Calculations on In3Se4 in C2/m with r2SCAN+rVV10 yield a stiffness matrix element C44 of 18.4 GPa, a stiffness matrix element C55 of 21.3 GPa, a stiffness matrix element C66 of 15.8 GPa, a stiffness matrix element C15 of 1.9 GPa, a stiffness matrix element C25 of -7.8 GPa and a stiffness matrix element C35 of -6.0 GPa. Calculations on LiEuPSe4 in Ama2, No. 40 with r2SCAN+rVV10 yield a stiffness matrix element C44 of 15.1 GPa, a stiffness matrix element C55 of 19.4 GPa and a stiffness matrix element C66 of 17.6 GPa. Calculations on Fe4Co5 in I4/mmm, No. 139 with r²SCAN yield a stiffness matrix element C11 of 295 GPa, a stiffness matrix element C12 of 147 GPa, a stiffness matrix element C13 of 146 GPa, a stiffness matrix element C33 of 299 GPa, a stiffness matrix element C44 of 146 GPa and a stiffness matrix element C66 of 143 GPa. Calculations on stannite Cu2HgSnS4 with r²SCAN yield a stiffness matrix element C11 of 91.2 GPa, a stiffness matrix element C12 of 61.6 GPa, a stiffness matrix element C13 of 61.0 GPa, a stiffness matrix element C33 of 90.6 GPa, a stiffness matrix element C44 of 32.6 GPa and a stiffness matrix element C66 of 38.2 GPa.